Simulation summary

AlB2-type TiB2 (-2% biaxial strain parallel to (11-20)) was studied in PBEsol, where its strain along the (11-20) plane normal equals 0.554 %.

Within WC, Heusler AlRu2Ti is found to have a N(E) within ~0.2 eV of E_F of 0.881 states/eV per atom and a mean carrier speed at the Fermi energy of 3.388 10⁵ m/s.